rhombohedral Cu2 La1 Ni1 [R3̄m] by SCAN => volume 17.9 Å³ per atom
rhombohedral ordered Ba₀.₂₅Ca₀.₇₅Ge₂ [R32] by PET-MAD-S 1.6 (machine-learned potential) => volume 24.8 Å³ per atom